Calculated properties

With r2SCAN+rVV10, we obtain for C12H18N4O6 [P21/c] a DOS effective mass m_d* of the conduction band of 6.0 m_0, an effective density of states for electrons at T = 300 K of 3.7e+20 cm⁻³, a gap to the next-higher conduction band of 0.01 eV, an effective mass of a hole (m*_h) of 11 m_0, an effective hole mass for density of states calculations of 7.5 m_0 and an effective valence band density of states (300 K) of 5.1e+20 cm⁻³.

With r²SCAN, we obtain for ScPtCa2O6 [P21/c] a Pt 5d orbital occupancy per atom of 7.3, a Pt 5d-band center vs. E_F (occupied states) of -4.52 eV, a Sc 3d orbital occupancy per atom of 1.3, a Sc 3d-band center vs. E_F (occupied states) of -3.22 eV, an O 2p orbital occupancy per atom of 5.1 and an O 2p-band center vs. E_F (occupied states) of -2.78 eV.

Calculations on Cd2(BO3)(OH)·H2O [P1] with r²SCAN yield an electron effective mass m_e* at 10° to [111] of 0.39 m_0, an electron effective mass m_e* at 23° to [1−11] of 0.40 m_0 and an electron effective mass m_e* at 6° to [10−1] of 0.46 m_0.

With r²SCAN, we obtain for CrW6Ti [P4/mmm] a L* value of 80, a CIELAB a* of 2, a CIELAB yellow-blue coordinate b* of 1 and a metric chroma C*_ab of 2.